loss of Cl⁻ from Si₂HCl₅ on gas-phase electron attachment to leave neutral SiCl₃SiHCl, parent molecule: pentachlorodisilane by PBE0-D3(BJ)//ωB97X-D3(BJ) (remark: not checked against measurements) -> thermochemical threshold at 0 K 0.97 eV
gas-phase dissociative electron attachment e⁻ + Co(EtCp) → Co⁻ + EtCp by B2GP-PLYP-D3(BJ)//ωB97X-D3(BJ) (remark: not checked against measurements) -> thermochemical threshold at 0 K 2.01 eV
gas-phase dissociative ionization e⁻ + MgCl(NMe2) → MgCl + NMe2⁺ + 2 e⁻ by B2GP-PLYP-D3(BJ)//ωB97X-D3(BJ) (remark: not checked against measurements; a ground state's spin is unsure; the ion is taken intact, though it has a lower isomer) -> thermochemical threshold at 0 K 11.63 eV
Cl-atom loss on electron ionization of gaseous OsCl₄ (products: OsCl₃⁺ + Cl + 2 e⁻) by r²SCAN-D4//ωB97X-D3(BJ) (remark: not checked against measurements; a ground state's spin is unsure) -> thermochemical threshold at 0 K 11.59 eV
gas-phase ion-pair formation e⁻ + GeMe(NMe2) → GeMe⁺ + NMe2⁻ + e⁻ by B2GP-PLYP-D3(BJ)//ωB97X-D3(BJ) (remark: not checked against measurements) -> thermochemical threshold at 0 K 9.85 eV
gas-phase reaction e + MoF(OH) → OH⁺ + MoF + 2e by PBE0-D3(BJ)//ωB97X-D3(BJ) (remark: not checked against measurements) -> thermochemical threshold at 0 K 17.02 eV
gas-phase ion-pair formation e⁻ + GeEt3 → GeEt2⁻ + C2H5⁺ + e⁻ by CCSD(T)//ωB97X-D3(BJ) (remark: not checked against measurements) -> thermochemical threshold at 0 K 9.41 eV
gas-phase dissociative ionization e⁻ + Ge(OMe)3 → Ge(OMe)2⁺ (rearranged) + OCH3 + 2 e⁻ by PBE0-D3(BJ)//ωB97X-D3(BJ) (remark: not checked against measurements) -> thermochemical threshold at 0 K 10.23 eV
gas-phase dissociative electron attachment e⁻ + RuMe2 → RuMe⁻ + CH3 by B2GP-PLYP-D3(BJ)//ωB97X-D3(BJ) (remark: not checked against measurements) -> thermochemical threshold at 0 K 1.70 eV
the gas-phase dissociative electron attachment e⁻ + GeClBr → GeBr + Cl⁻ by r²SCAN-D4//ωB97X-D3(BJ) (remark: not checked against measurements) -> thermochemical threshold at 0 K 0.50 eV
ion-pair production in the gas phase (e + C₂H₂ → H⁺ + C₂H⁻ + e), parent molecule: acetylene by PBE0-D3(BJ)//ωB97X-D3(BJ) (remark: not checked against measurements) -> thermochemical threshold at 0 K 16.34 eV
gas-phase dissociative electron attachment e⁻ + AlH(OMe) → AlH⁻ + OCH3 by PBE0-D3(BJ)//ωB97X-D3(BJ) (remark: not checked against measurements) -> thermochemical threshold at 0 K 3.05 eV
dissociative electron attachment to gas-phase SiH₂ClBr yielding SiH₂Br⁻ + Cl by r²SCAN-D4//ωB97X-D3(BJ) (remark: not checked against measurements) -> thermochemical threshold at 0 K 2.72 eV
gas-phase ion-pair formation e⁻ + AlBr3(py) → AlBr3⁻ + pyridine⁺ + e⁻, py: pyridine by ωB97M-V//ωB97X-D3(BJ) (remark: not checked against measurements) -> thermochemical threshold at 0 K 9.39 eV
the gas-phase dissociative ionization e⁻ + ZnEt(NCO) → Zn(NCO) + C2H5⁺ + 2 e⁻ by B2GP-PLYP-D3(BJ)//ωB97X-D3(BJ) (remark: not checked against measurements) -> thermochemical threshold at 0 K 11.10 eV
gas-phase dissociative ionization e⁻ + BMe2(PH3) → BMe(PH3)⁺ (rearranged) + CH3 + 2 e⁻ by B2GP-PLYP-D3(BJ)//ωB97X-D3(BJ) (remark: not checked against measurements; a structure keeps a stray imaginary mode) -> thermochemical threshold at 0 K 9.51 eV